Tl2CO3 (C2/m, no. 12), under biaxial strain of +4.5% in the (010) plane by DFT-PBEsol => strain energy Es 7.128 meV/atom, ⟨σ∥⟩ (tension positive) 1.574 GPa
cubic perovskite CsCdF3, under biaxial strain of +1% in the (001) plane by DFT-PBEsol => strain energy Es 0.987 meV/atom, ⟨σ∥⟩ (tension positive) 1.186 GPa
Ruddlesden–Popper Li2SrNb2O7 (I4/mmm, no. 139), under biaxial strain of -3% in the (001) plane by MACE-MPA-0 (machine-learned potential) => strain energy Es 21.60 meV/atom, ⟨σ∥⟩ (tension positive) -9.546 GPa
BaCdSb2 (I4/mmm, no. 139), -4.5% (001) biaxial strain, out-of-plane dimension fixed by PET-OMAD-S (machine-learned potential) => strain energy Es 47.35 meV/atom, ⟨σ∥⟩ (tension positive) -6.169 GPa
Ba3SnO4, nanosheet, εxx = +2%, other strain components zero, x ∥ shortest lattice vector by CHGNet 0.3.0 (machine-learned potential) (remark: doubtful: it relaxed to a cell whose proportions differ from the given one's by over 8%) => strain energy Es 1.181 meV/atom, σ2D (uniaxial, tensile positive) 0.294 N/m
W4SSe7 (Cm), +3% uniaxial strain along [100], other dimensions held by r2SCAN+rVV10 => strain energy Es 2.027 meV/atom, axial stress under uniaxial loading (tensile positive) 1.047 GPa
TiSn2SSe5 (P3m1, no. 156), under uniaxial strain of +3% in the [11-20] direction, other dimensions fixed by DFT (LDA) => strain energy Es 7.365 meV/atom, axial stress under uniaxial loading (tensile positive) 3.383 GPa
InAlPBi (R3m, no. 160), under biaxial strain of -1.5% in the (0001) plane by DFT (LDA) => strain energy Es 4.928 meV/atom, ⟨σ∥⟩ (tension positive) -1.947 GPa
paraelectric LiNbO3 (R-3c), -3% biaxial strain in the (0001) plane by DFT-PBEsol => strain energy Es 18.04 meV/atom, ⟨σ∥⟩ (tension positive) -9.551 GPa
Mn3Fe9Co4 (Pmmm, no. 47), under uniaxial strain of +1.5% in the [001] direction, other dimensions fixed by MEAM (force field) => strain energy Es 1.884 meV/atom, axial stress under uniaxial loading (tensile positive) 3.370 GPa
CuNiSe2 (P3m1, no. 156), under biaxial strain of +1% in the (0001) plane by PET-OMat-S (machine-learned potential) => strain energy Es 1.703 meV/atom, ⟨σ∥⟩ (tension positive) 1.435 GPa
Tl2CdGeTe4 (I-42m, no. 121), under uniaxial strain of +2% in the [001] direction, other dimensions fixed by DFT-PBEsol => strain energy Es 1.877 meV/atom, axial stress under uniaxial loading (tensile positive) 1.101 GPa
Zn2SnGeO6 (R3), +3% uniaxial strain along [0001], other dimensions held by MACE-MPA-0+D3(BJ) (machine-learned potential) => strain energy Es 8.027 meV/atom, axial stress under uniaxial loading (tensile positive) 7.985 GPa
In4NP3 (R3m, no. 160), under uniaxial strain of -2% in the [1-100] direction by MACE-MPA-0+D3(BJ) (machine-learned potential) => strain energy Es 2.360 meV/atom, axial stress under uniaxial loading (tensile positive) -1.630 GPa
CaMg4Y (P-6m2, no. 187), under biaxial strain of +0.8% in the (0001) plane by DFT-PBE (remark: doubtful: it includes the strain energy of another functional's geometry) => strain energy Es -0.999 meV/atom
CuAu-ordered Ga0.5Al0.5As, under biaxial strain of +2% in the (001) plane by SCAN => strain energy Es 6.692 meV/atom, ⟨σ∥⟩ (tension positive) 2.271 GPa
ordered In0.5Ga0.5N (Cm, no. 8), under uniaxial strain of +3% in the [001] direction by GFN1-xTB (tight binding) => strain energy Es 5.711 meV/atom, axial stress under uniaxial loading (tensile positive) 4.093 GPa
Li2TaNbO6 (R-3), +3% uniaxial strain along [11-20], other dimensions held by DFT-PBEsol => strain energy Es 7.273 meV/atom, axial stress under uniaxial loading (tensile positive) 7.721 GPa
RuPd2NiSi4 (Pm, no. 6), under uniaxial strain of +2.4% in the [100] direction by MACE-MPA-0 (machine-learned potential) => strain energy Es 4.637 meV/atom, axial stress under uniaxial loading (tensile positive) 4.365 GPa
TaNbMo3 (R3m, no. 160), under uniaxial strain of +3.6% in the [1-100] direction by PET-OMat-S (machine-learned potential) => strain energy Es 11.87 meV/atom, axial stress under uniaxial loading (tensile positive) 6.081 GPa
Li5AgO2S (P4/mmm, no. 123), under uniaxial strain of +0.75% in the [100] direction by optB88-vdW => strain energy Es 0.194 meV/atom, axial stress under uniaxial loading (tensile positive) 0.609 GPa
MgZnO2 (R3m), +2.4% uniaxial strain along [11-20], other dimensions held by PET-OMat-S (machine-learned potential) => strain energy Es 4.362 meV/atom, axial stress under uniaxial loading (tensile positive) 4.680 GPa
MnCoTe2S2 (Pm), +1.2% biaxial strain in the (001) plane by PET-OMat-S (machine-learned potential) => strain energy Es 3.624 meV/atom, ⟨σ∥⟩ (tension positive) 2.614 GPa
C3Si (P-4m2), +2% biaxial strain in the (001) plane by DFT-PBEsol => strain energy Es 11.34 meV/atom, ⟨σ∥⟩ (tension positive) 11.51 GPa
Ba3HfTi2O9 (Amm2, no. 38), under uniaxial strain of -1.2% in the [001] direction by DFT-r2SCAN => strain energy Es 1.445 meV/atom, axial stress under uniaxial loading (tensile positive) -2.565 GPa
ordered MoS1.75Se0.25 (Pm, no. 6), under uniaxial strain of +1.5% in the [010] direction by PBE+D3(BJ) => strain energy Es 2.357 meV/atom, axial stress under uniaxial loading (tensile positive) 2.980 GPa
Pt3NiAl4 (R3, no. 146), under uniaxial strain of -1.5% in the [11-20] direction by PET-OMat-S (machine-learned potential) => strain energy Es 2.071 meV/atom, axial stress under uniaxial loading (tensile positive) -3.139 GPa
Ge2SbGaTe5 (P3m1, no. 156), under biaxial strain of -4.5% in the (0001) plane by rev-vdW-DF2 => strain energy Es 28.57 meV/atom, ⟨σ∥⟩ (tension positive) -3.762 GPa
CoFe (Cm, no. 8), under uniaxial strain of +1.6% in the [100] direction by MACE-MPA-0 (machine-learned potential) => strain energy Es 1.452 meV/atom, axial stress under uniaxial loading (tensile positive) 2.498 GPa
Sr3Ti2SnO9 (P4/mmm, no. 123), under biaxial strain of +1.5% in the (001) plane by rigid-ion Morse (force field) => strain energy Es 4.717 meV/atom, ⟨σ∥⟩ (tension positive) 3.913 GPa
In3GaPAs3 (Pmm2, no. 25), under uniaxial strain of +0.75% in the [100] direction by LAK => strain energy Es 0.396 meV/atom, axial stress under uniaxial loading (tensile positive) 0.673 GPa
Hg2GeSe4 (I-4, no. 82), +1.5% (100) biaxial strain, out-of-plane dimension fixed by CHGNet 0.3.0+D3(BJ) (machine-learned potential) => strain energy Es 2.472 meV/atom, ⟨σ∥⟩ (tension positive) 0.899 GPa